- TlIn2GaSe4 in I222: r2SCAN+rVV10 m_e*[100] 0.32 m_e, electron effective mass along c 0.46 m_e, electron m* (∥ b) 0.50 m_e
- Ba2InBiO in P21/m: r2SCAN+rVV10 electron m* (∥ b) 0.11 m_e, electron effective mass at 16° from [10−1] 0.15 m_e, electron effective mass at 5° from [101] 0.82 m_e
- KMnCr2O8 in P-1: r2SCAN+U electron effective mass at 7° from the a axis 5.7 m_e, effective electron mass at 12° to the b* axis 18 m_e, electron effective mass in a direction tilted 11 degrees from the c axis 46 m_e
- KLaTe2 in R-3m: r2SCAN+rVV10 m_e* in the ab plane 0.55 m_e, electron effective mass along c 0.67 m_e
- Cd7P10 in Fdd2: DFT (r2SCAN) electron effective mass along c 0.21 m_e, electron m* (∥ b) 0.50 m_e, m_e*[100] 1.1 m_e
- C15H13N3O4 in P21: r2SCAN+rVV10 electron m* (∥ b) 2.2 m_e, m_e*[100] 13 m_e
- BaAl2TeO6 in C2/c: DFT (r2SCAN) electron effective mass in a direction tilted 11 degrees from the c axis 3.0 m_e, electron m* (∥ b) 5.9 m_e, electron mass in a direction 11° away from the perpendicular to the b–c plane 14 m_e
- Cu2MnTiS4 in I-42m: DFT (r2SCAN) m_e* in the ab plane 1.5 m_e, electron effective mass along c 0.63 m_e
- Rb2SbBrCl6 in P-1: r2SCAN+rVV10 electron effective mass at 15° from [1−1−1] 0.31 m_e, electron mass in a direction 23° away from the perpendicular to the b–c plane 0.69 m_e, electron effective mass at 6° from [01−1] 2.3 m_e
- Ge2MoO6 in C2/c: r2SCAN+U electron effective mass in a direction tilted 16 degrees from the c axis 2.6 m_e, electron m* (∥ b) 5.0 m_e, electron mass in a direction 16° away from the perpendicular to the b–c plane 6.8 m_e
- Na3NpV2S6 in C2/m: DFT (r2SCAN) electron effective mass at 11° from [10−1] 21 m_e
- BeSiAsP in Cc: DFT (r2SCAN) electron effective mass in a direction tilted 3 degrees from the c axis 0.31 m_e, electron m* (∥ b) 0.40 m_e, electron mass in a direction 3° away from the perpendicular to the b–c plane 0.44 m_e
- lithium ditellurite in P21/c: r2SCAN+rVV10 electron mass in a direction 19° away from the perpendicular to the b–c plane 2.3 m_e, electron effective mass in a direction tilted 19 degrees from the c axis 3.7 m_e, electron m* (∥ b) 5.6 m_e
- indium(II) chloride in Pnna: r2SCAN+rVV10 electron m* (∥ b) 0.92 m_e, m_e*[100] 0.92 m_e, electron effective mass along c 1.6 m_e
- RbTlI2 in R-3m: r2SCAN+rVV10 m_e* in the ab plane 0.35 m_e, electron effective mass along c 1.2 m_e
- Ce2H4S in R-3m: DFT (r2SCAN) m_e* in the ab plane 7.1 m_e, electron effective mass along c 3.3 m_e
- BiAl(PO4)2 in C2/m: DFT (r2SCAN) electron effective mass along c 1.0 m_e, electron m* (∥ b) 1.5 m_e, m_e* (⊥ bc) 3.5 m_e
- RaMg2S3 in Immm: DFT (r2SCAN) m_e*[100] 0.34 m_e, electron effective mass along c 0.52 m_e, electron m* (∥ b) 0.60 m_e
- MnAs2O6 in P-31m: r2SCAN+U m_e* in the ab plane 0.34 m_e, electron effective mass along c 0.47 m_e
- KNbOI4 in C2: r2SCAN+rVV10 electron effective mass in a direction tilted 10 degrees from the c axis 0.62 m_e, electron mass in a direction 10° away from the perpendicular to the b–c plane 3.9 m_e, electron m* (∥ b) 6.2 m_e
- K2Co2F7 in Ama2: r2SCAN+U electron effective mass along c 34 m_e
- C4H14Cl4HgN2 in P21/c: r2SCAN+rVV10 electron effective mass in a direction tilted 13 degrees from the c axis 0.77 m_e, electron m* (∥ b) 0.96 m_e, electron mass in a direction 13° away from the perpendicular to the b–c plane 1.9 m_e
- K3SmF6 in P21/c: DFT (r2SCAN) conduction-band effective mass at 3° from the normal to the (001) plane 0.57 m_e, electron effective mass at 3° from the a axis 0.59 m_e, electron m* (∥ b) 0.60 m_e
- GaSnSbO6 in P-31c: DFT (r2SCAN) m_e* in the ab plane 0.22 m_e, electron effective mass along c 0.23 m_e